Calculations on Br2 Cl1 H1 K2 Rb2 (No. 10) with DFT-HSE06 yield a cell parameter a of 7.977 Å, a b lattice parameter of 4.697 Å, a unit-cell parameter c of 8.012 Å, a volumetric mass density of 2.595 g cm⁻³, an average distance from each atom to its closest neighbor of 3.165 Å and a mean bond length at the K site for 6-fold coordination of 3.292 Å. Calculations on an Ag_Ta center in rock-salt TaC (No. 225) (1/27 substitution) with DFT-r2SCAN yield a cell parameter a of 4.472 Å, a mean distance between the dopant and its 6 nearest neighbours of 2.345 Å and a relative change in mean atomic volume of 0.641 %.